First-principles data

Q: What does r2SCAN give for rock-salt magnesium monosulfide in Fm-3m?
A: The root-mean-square displacement of Mg along one axis at 0 K is 0.059 Å and the root-mean-square displacement of S along one axis at 0 K is 0.050 Å.

Task: estimate the r2SCAN+rVV10 result for ordered InAs0.25P0.75 in Amm2.
Answer: root-mean-square displacement of In along one axis at 0 K 0.041 Å, root-mean-square displacement of As along one axis at 0 K 0.042 Å and root-mean-square displacement of P along one axis at 0 K 0.049 Å

Q: What does r2SCAN give for Bi2SiO5 in C2/c?
A: The root-mean-square displacement of Bi along one axis at 0 K is 0.033 Å, the root-mean-square displacement of Si along one axis at 0 K is 0.043 Å and the root-mean-square displacement of O along one axis at 0 K is 0.065 Å.

Task: estimate the r2SCAN+rVV10 result for ordered Mg0.75Cd0.25Te in P-43m.
Answer: root-mean-square displacement of Mg along one axis at 0 K 0.064 Å, root-mean-square displacement of Cd along one axis at 0 K 0.049 Å and root-mean-square displacement of Te along one axis at 0 K 0.044 Å

Task: estimate the r2SCAN result for potassium ozonide (KO3) in I4/mcm.
Answer: root-mean-square displacement of K along one axis at 0 K 0.066 Å and root-mean-square displacement of O along one axis at 0 K 0.084 Å

Q: What does r2SCAN+rVV10 give for grumiplucite (Bi2HgS4) in C2/m?
A: The root-mean-square displacement of Bi along one axis at 0 K is 0.037 Å, the root-mean-square displacement of Hg along one axis at 0 K is 0.042 Å and the root-mean-square displacement of S along one axis at 0 K is 0.054 Å.

Q: What does r2SCAN give for Mg3Nb2O8 in Cmce?
A: The root-mean-square displacement of Mg along one axis at 0 K is 0.050 Å, the root-mean-square displacement of Nb along one axis at 0 K is 0.033 Å and the root-mean-square displacement of O along one axis at 0 K is 0.056 Å.

Task: estimate the r2SCAN+rVV10 result for CdGaSbSe in R3m.
Answer: root-mean-square displacement of Cd along one axis at 0 K 0.047 Å, root-mean-square displacement of Ga along one axis at 0 K 0.045 Å, root-mean-square displacement of Sb along one axis at 0 K 0.039 Å and root-mean-square displacement of Se along one axis at 0 K 0.045 Å

Task: estimate the r2SCAN result for RbDyO2 in R-3m.
Answer: root-mean-square displacement of Rb along one axis at 0 K 0.047 Å, root-mean-square displacement of Dy along one axis at 0 K 0.030 Å and root-mean-square displacement of O along one axis at 0 K 0.057 Å

Task: estimate the r2SCAN result for Tb2Ni2Al in Immm.
Answer: root-mean-square displacement of Tb along one axis at 0 K 0.036 Å, root-mean-square displacement of Ni along one axis at 0 K 0.048 Å and root-mean-square displacement of Al along one axis at 0 K 0.052 Å

Task: estimate the r2SCAN+rVV10 result for NaI in Fm-3m.
Answer: root-mean-square displacement of Na along one axis at 0 K 0.079 Å and root-mean-square displacement of I along one axis at 0 K 0.049 Å

Q: What does r2SCAN+rVV10 give for GaS in R3m?
A: The root-mean-square displacement of Ga along one axis at 0 K is 0.044 Å and the root-mean-square displacement of S along one axis at 0 K is 0.050 Å.

Task: estimate the r2SCAN+U result for BiFePtO6 in P-31c.
Answer: root-mean-square displacement of Bi along one axis at 0 K 0.027 Å, root-mean-square displacement of Fe along one axis at 0 K 0.039 Å, root-mean-square displacement of Pt along one axis at 0 K 0.025 Å and root-mean-square displacement of O along one axis at 0 K 0.055 Å

Task: estimate the r2SCAN result for rubidium fluoride (RbF) in Pm-3m.
Answer: root-mean-square displacement of Rb along one axis at 0 K 0.052 Å and root-mean-square displacement of F along one axis at 0 K 0.076 Å

Q: What does r2SCAN give for NbVP in Pnma?
A: The root-mean-square displacement of Nb along one axis at 0 K is 0.034 Å, the root-mean-square displacement of V along one axis at 0 K is 0.039 Å and the root-mean-square displacement of P along one axis at 0 K is 0.042 Å.

Task: estimate the r2SCAN result for chalcopyrite Ga0.5Al0.5As in I-42d.
Answer: root-mean-square displacement of Ga along one axis at 0 K 0.043 Å, root-mean-square displacement of Al along one axis at 0 K 0.051 Å and root-mean-square displacement of As along one axis at 0 K 0.040 Å